Crystal & Space group & Case & Theory & Remark & Result \\
\hline
methylcyclopentadienyl (MeCp) adlayer on the (111) face of iridium & - & surface cell area 1.61 nm² & rev-vdW-DF2 & a forced packing, past saturation & WF at 4.3 per nm² 3.75 eV; mean Bader charge per adsorbate at 4.3 per nm² -0.23 e \\
F-covered Cu(110) at a coverage of 5.6 F atoms/nm², starting from the clean surface & - & 0.72 nm² surface cell & r2SCAN+rVV10 & this method missed its lab check on level shifts & surface work function 6.49 eV; shift in work function (ΔΦ) caused by the surface modification 1.95 eV \\
bare (110) face of molybdenum & - & inhibitor layer of CF3C2H4SH (bound by CF3C2H4SH → C3H4SF3* + ½ H2), 1.54 nm² periodic slab, molecular surface concentration 0.7 nm⁻² & r2SCAN+rVV10 & its electronic state is in doubt & work function (WF) 4.30 eV \\
Ru & P6$_3$/mmc & self-supporting film (orientation (0001), thickness 0.64 nm), thickness: 3 atomic layers, adsorbate: H (ordered, top side only), coverage: 7.9 atoms/nm² & r²SCAN & this method missed its lab check on elements' work functions & work function Φ averaged over both faces 5.04 eV \\
BH(ads) on Rh(211) & - & surface cell area 1.07 nm² & rev-vdW-DF2 & the surface itself rearranges & WF at 23.4 per nm² 4.66 eV; mean Bader charge per adsorbate at 23.4 per nm² 0.11 e \\
overlayer of CO on the Si-terminated hexagonal MoSi$_2$(10$\bar{1}$1) surface & - & surface cell area 1.07 nm² & rev-vdW-DF2 & - & WF at 7.5 per nm² 6.12 eV; mean Bader charge per adsorbate at 7.5 per nm² -0.68 e; WF at 9.4 per nm² 6.42 eV; mean Bader charge per adsorbate at 9.4 per nm² -0.72 e \\
WC & P$\bar{6}$m2 & free-standing [10$\bar{1}$0] NW (diameter 0.83 nm), 26 atoms/cell, cell formula W$_{13}$C$_{13}$ & r²SCAN & this method missed its lab check on elements' work functions; magnetic here, unlike the bulk, perhaps spuriously & WF 4.37 eV \\
TiSi2 & Fddd & free-standing 1.7 nm thick (001) film, with a the shortest axis and c the longest, 8 atomic layers, with 5.1 O atoms/nm² adsorbed in an ordered layer on the top face & RPBE on rescaled r2SCAN geometries & this method missed its lab check on elements' work functions & work function Φ averaged over both faces 3.67 eV \\
an adlayer of BH on Co(0001) & - & 0.85 nm² cell & rev-vdW-DF2 & - & WF at 1.2 per nm² 5.28 eV; mean Bader charge per adsorbate at 1.2 per nm² -0.08 e; WF at 4.7 per nm² 5.00 eV; mean Bader charge per adsorbate at 4.7 per nm² -0.13 e; WF at 7.1 per nm² 5.46 eV; mean Bader charge per adsorbate at 7.1 per nm² -0.09 e \\
an adlayer of CHC on Si-terminated CoSi2(111) & - & 1.12 nm² cell & rev-vdW-DF2 & - & WF at 8.1 per nm² 2.99 eV; mean Bader charge per adsorbate at 8.1 per nm² -0.97 e \\
bare W(110) & - & full inhibitor layer of butyl(dimethylamino)dimethylsilane (bound by SiMe2(nBu)(NMe2) → SiC8H20N* + ½ H2), 1.48 nm² cell, 2.0 molecules per nm² & r2SCAN+rVV10 & - & work function (WF) 2.85 eV \\
bare NiAl(110) following fluorine adsorption, 8.7 × 10¹⁴ cm⁻² F added & - & 0.92 nm² surface cell & rev-vdW-DF2//r2SCAN+rVV10 & a rebuilt layer, which a real surface needn't reach; r2SCAN+rVV10 missed its lab check on level shifts & surface work function 4.78 eV; shift in work function (ΔΦ) caused by the surface modification -0.11 eV \\
(010)-oriented NiSi (Pnma axes, b shortest) with 3.5 iodine atoms per square nanometer adsorbed on its previously bare surface & - & 1.13 nm² surface cell & r2SCAN+rVV10 & a rebuilt layer, which a real surface needn't reach; the starting surface has a lower form & surface work function 4.64 eV; shift in work function (ΔΦ) caused by the surface modification -0.15 eV \\
Br overlayer of adatoms on Al-terminated Al$_3$Ta(110) & - & surface cell area 1.4 nm² & rev-vdW-DF2 & the surface itself rearranges; lies above a mixture of thinner and denser layers in rev-vdW-DF2 & WF at 7.2 per nm² 5.25 eV; mean Bader charge per adsorbate at 7.2 per nm² -0.76 e \\
Os & P63/mmc & free-standing 1.9 nm thick (10-10) film, 16 atomic layers, both faces Os-terminated and cut 0.79 Å above the next layer & r²SCAN & this method missed its lab check on elements' work functions; magnetic here, unlike the bulk, perhaps spuriously & WF 5.12 eV \\
rhodium film strained to the in-plane lattice constant of bare, titanium-terminated TiN(111) & - & 3 ML film & r2SCAN+rVV10 & the slab's magnetism may be an artefact & workfunction 4.65 eV; minimum first-layer–substrate Ti distance 2.61 angstrom; QTAIM (Bader) charge per atom of the first layer -0.69 e; top-layer spin magnetic moment per atom (Hirshfeld, absolute value) 1.45 Bohr magnetons; d-band center of the top layer relative to the Fermi level -1.64 eV \\
adlayer of atomic Si on Si-terminated TiSi(210) (axes b < c < a) & - & surface cell area 0.97 nm² & rev-vdW-DF2 & lies above a mixture of thinner and denser layers in rev-vdW-DF2 & WF at 10.3 per nm² 4.93 eV; mean Bader charge per adsorbate at 10.3 per nm² -0.19 e; WF at 12.3 per nm² 4.77 eV; mean Bader charge per adsorbate at 12.3 per nm² -0.15 e \\
Al$_3$Sc & Pm$\bar{3}$m & self-supporting film (orientation (111), thickness 0.71 nm), 3 ML thick & RPBE on rescaled r2SCAN geometries & this method missed its lab check on elements' work functions & WF 4.08 eV \\